With r2SCAN meta-GGA, we obtain for monoclinic Ir₄Al₁₃ (#12) a V/N of 15.6 Å3/atom.
With HSE06 hybrid DFT, we obtain for cubic Y₃In₅O₁₂ (#230) a V/N of 13.7 Å3/atom.